Calculated properties

Be4SiN4 [Pmm2]
functional: DFT-r2SCAN
volumetric mass density: 3.00 g/cm^3
energy above the lowest-energy combination of other phases: 60 meV/atom
cohesive energy (E_coh): 5.57 eV/atom

CaF2 [P-62m]
functional: DFT-PBE
net spin moment: 0.00 Bohr magnetons per atom

NiSbO4 [I41md]
functional: DFT-r2SCAN
volume per atom: 10.5 Å³/atom

Ca5Ga2As6 [Pbam]
functional: G0W0@r²SCAN (with r²SCAN's spin-orbit coupling added)
calculated E_g^dir (G0W0+SOC): 0.94 eV
calculated energy difference between the lowest direct and fundamental quasiparticle gaps (G₀W₀ including spin–orbit coupling): 0.00 eV

ThMn3N4 [I-42m, #121]
functional: DFT-r2SCAN
largest atom-resolved magnetic moment: 3.19 Bohr magnetons
μ_0M_s: 0.38 T
absolute value of the spin polarization at E_F: 90 %
FM stabilisation energy against the most favourable competing order: -166.9 meV per magnetic atom

Hf3IrPt2Sn3 [Imm2], no spin
functional: DFT-PBE
volumetric mass density: 12.53 g/cm^3
cohesive energy (E_coh): 6.11 eV/atom
density of states at the Fermi level: 0.72 per eV per atom

Rb7Br9 [P2/m], start: HSE06
functional: G0W0@HSE06
smallest direct quasiparticle gap from G0W0 on top of HSE06: 4.92 eV
G0W0 offset of the lowest direct gap above the band gap (HSE06 starting point): 0.13 eV

PtRhMn2 [P4/mmm, #123]
functional: DFT-PBE
E_form: -0.36 eV/atom

RhThAs [P63mc, #186]
functional: DFT-r2SCAN
net spin moment: 0.00 Bohr magnetons per atom

Mo2Cs3Br9 [P-3m1, #164]
functional: r²SCAN+U
E_form: -1.41 eV/atom

Pt3Sr [Pm-3m, #221]
functional: DFT-r2SCAN
E_form: -0.37 eV/atom

Cu3AsS3 [R3c, #161]
functional: DFT-r2SCAN
volume per atom: 18.1 Å³/atom

Zn4NiLa [P-6m2, #187]
functional: DFT-r2SCAN
volume per atom: 16.9 Å³/atom

LuYb4NaO6 [C2/m, #12]
functional: DFT-r2SCAN
E_form: -3.11 eV/atom

LuLi3O3 [P-31m, #162]
functional: DFT-HSE06
calculated E_g^dir: 6.46 eV
volumetric mass density: 5.54 g/cm^3

VW2CrB6 [Amm2], no spin
functional: DFT-r2SCAN
volume per atom: 8.8 Å³/atom